DFT results

r2SCAN+U shifted to the HSE06 gap gives Rb2KFeOF5 [I4mm, no. 107] a no(589 nm) of 1.51 and a refractive index along the c axis at 589 nm of 1.73.

r2SCAN meta-GGA predicts that TaW2Fe9 [R-3m] has a Ta-5d N(EF) per eV per Ta atom of 1.09, a W-5d N(EF) per eV per W atom of 0.93 and a Fe-3d N(EF) per eV per Fe atom of 0.67.

r2SCAN meta-GGA gives FrScO2 [Pna2_1, no. 33] a r2SCAN Eg w/o SOC of 3.90 eV.

r2SCAN meta-GGA predicts that YPt7Sb2 [I4/mmm] has a volume-normalized absorption cross section of a small nanosphere in water (400–700 nm) of 13 μm²/μm³ and a volume-normalized absorption cross section of a small nanosphere in water (700–1350 nm) of 4.4 μm²/μm³.